{"formula": "CaIn₂O₄", "sg": "No. 63", "xc": "r²SCAN", "Ca root mean square displacement (1D RMSD) at 298 K [Å]": 0.082, "In root mean square displacement (1D RMSD) at 298 K [Å]": 0.065, "O root mean square displacement (1D RMSD) at 298 K [Å]": 0.079}
{"formula": "CsHf₂(PO₄)₃", "sg": "No. 167", "xc": "r²SCAN", "Cs root mean square displacement (1D RMSD) at 298 K [Å]": 0.140, "Hf root mean square displacement (1D RMSD) at 298 K [Å]": 0.062, "P root mean square displacement (1D RMSD) at 298 K [Å]": 0.067, "O root mean square displacement (1D RMSD) at 298 K [Å]": 0.102}
{"formula": "LaAg₃S₃", "sg": "No. 148", "xc": "r²SCAN", "Ag root mean square displacement (1D RMSD) at 298 K [Å]": 0.155, "La root mean square displacement (1D RMSD) at 298 K [Å]": 0.095, "S root mean square displacement (1D RMSD) at 298 K [Å]": 0.110}
{"formula": "SrS2", "sg": "I4/mcm", "xc": "r²SCAN", "Sr root mean square displacement (1D RMSD) at 298 K [Å]": 0.097, "S root mean square displacement (1D RMSD) at 298 K [Å]": 0.101}
{"formula": "elpasolite Rb₂NaAlF₆", "xc": "r²SCAN", "Rb root mean square displacement (1D RMSD) at 298 K [Å]": 0.108, "Na root mean square displacement (1D RMSD) at 298 K [Å]": 0.106, "Al root mean square displacement (1D RMSD) at 298 K [Å]": 0.083, "F root mean square displacement (1D RMSD) at 298 K [Å]": 0.110}
{"formula": "Nd₂Fe₂O₃Se₂", "sg": "No. 139", "xc": "r²SCAN", "Nd root mean square displacement (1D RMSD) at 298 K [Å]": 0.076, "Fe root mean square displacement (1D RMSD) at 298 K [Å]": 0.102, "O root mean square displacement (1D RMSD) at 298 K [Å]": 0.095, "Se root mean square displacement (1D RMSD) at 298 K [Å]": 0.091}
{"formula": "Ag₂MgSiSe₄", "sg": "No. 121", "xc": "r²SCAN+rVV10", "Ag root mean square displacement (1D RMSD) at 298 K [Å]": 0.208, "Mg root mean square displacement (1D RMSD) at 298 K [Å]": 0.146, "Si root mean square displacement (1D RMSD) at 298 K [Å]": 0.110, "Se root mean square displacement (1D RMSD) at 298 K [Å]": 0.141}
{"formula": "Mn5Si3-type Zr₅Si₃", "sg": "No. 193", "xc": "r²SCAN", "Zr root mean square displacement (1D RMSD) at 298 K [Å]": 0.064, "Si root mean square displacement (1D RMSD) at 298 K [Å]": 0.072}
{"formula": "α-Ta5Si3", "sg": "I4/mcm", "xc": "r²SCAN", "Ta root mean square displacement (1D RMSD) at 298 K [Å]": 0.054, "Si root mean square displacement (1D RMSD) at 298 K [Å]": 0.066}
{"formula": "BiInSe₃", "sg": "No. 160", "xc": "r²SCAN+rVV10", "Bi root mean square displacement (1D RMSD) at 298 K [Å]": 0.115, "In root mean square displacement (1D RMSD) at 298 K [Å]": 0.128, "Se root mean square displacement (1D RMSD) at 298 K [Å]": 0.115}
{"formula": "Sm₂Mo₂O₇", "sg": "No. 88", "xc": "r²SCAN+U", "Sm root mean square displacement (1D RMSD) at 298 K [Å]": 0.082, "Mo root mean square displacement (1D RMSD) at 298 K [Å]": 0.055, "O root mean square displacement (1D RMSD) at 298 K [Å]": 0.077}
{"formula": "SrCaLaSbO₆", "sg": "No. 7", "xc": "r²SCAN", "Sr root mean square displacement (1D RMSD) at 298 K [Å]": 0.084, "Ca root mean square displacement (1D RMSD) at 298 K [Å]": 0.070, "La root mean square displacement (1D RMSD) at 298 K [Å]": 0.076, "Sb root mean square displacement (1D RMSD) at 298 K [Å]": 0.056, "O root mean square displacement (1D RMSD) at 298 K [Å]": 0.090}